r2SCAN+U run on LiNi2CrO4 in P2/m finished: mass per unit volume = 5.64 g/cm³, ΔE vs. competing phases = 66 meV/atom
r2SCAN+rVV10 run on hexagonal Ba3SrNb2O9 in P63/mmc finished: calculated electronic band gap = 3.9 eV
GGA-PBEsol run on Lu2PdPt in Fm-3m finished: ω_ln = 8.3 meV, product λ⟨ω²⟩ of EPC constant and mean square phonon frequency = 30 meV²
r²SCAN run on hexagonal molybdenum phosphide in P63/mmc finished: net magnetization = 0.0 Bohr magnetons per atom
r2SCAN+rVV10 run on ordered inverse spinel magnesium orthotitanate finished: net magnetization = 0.0 Bohr magnetons per atom
GGA-PBEsol run on LaAg2Si2 in I4/mmm finished: resistivity of a square wire of width 8 nm at 300 K = 31.3 uOhm cm
phonons alone in PBEsol, at 300 K run on cubic NiGaSi in F-43m finished: electron MFP at 300 K = 12.4 nm
PBEsol, at 300 K with vibrations run on tetragonal Sc2HfSnB in P4/mmm finished: atomic volume at 300 K with phonon contributions (PBEsol) = 19.28 Å^3/atom
r²SCAN run on orthorhombic cadmium silicon phosphide in Pmc21 finished: high-frequency relative permittivity = 9.42
a switching path (energies and Berry phases in r2SCAN) run on rhombohedral Sr2BiNbO6 in R3 finished: intrinsic coercive field = 21.5 MV/cm
r2SCAN+rVV10, from the Fermi surface run on BaRhH2 in P3121 finished: mean plasma frequency = 3.87 eV
vdW-DF3-opt2 run on rhombohedral TlIrO3 in R-3 finished: atomic volume = 16 Å^3/atom